Computed values

At the rev-vdW-DF2 level, HgHO (C2/m) (remark: without LO-TO splitting) shows a top optical phonon of 4165 cm⁻¹.

According to SCAN+rVV10, the indium oxide In₂O₃ (C2/m) (10 GPa) has a hole mass (harmonic mean over directions) of 1.190 m_e.

Experiment gives BaTiO3 (P4mm) an electron mass of 6.5 m_e. According to DFT (r2SCAN), cubic perovskite BaTiO₃ has a mean electron mass of 0.64 electron masses.

According to hybrid DFT (HSE06), BaRhO₆I (P312) (15 GPa) (remark: doubtful: two programs disagree under PBEsol) has a lattice constant a of 5.095 Å and a mean distance to the nearest neighbour of 1.944 Å.

At the DFT (r2SCAN) level, the Co-Ni-Ir-Al compound Co₂Ni₂IrAl₅ (P2/m) shows a density of states within about 0.2 eV of the Fermi level of 0.276 states/eV per atom, a spin polarisation near the Fermi level of 15.20 % and a largest spin moment on one atom of 0.946 μB.

At the mBEEF level, the Fe-Co-Ni compound Fe₃Co₂Ni₅ (P3m1) shows a net moment of 1.49 μB per atom.

At the DFT-PBEsol level, the potassium tin arsenide K₂SnAs₂ (Ibam) (+1.6% strain along [010], no Poisson relaxation) shows a mean electron mass of 0.16 electron masses.

At the evGW0@r²SCAN level, ScBN₂ (P3m1) shows a calculated band gap of 3.21 eV.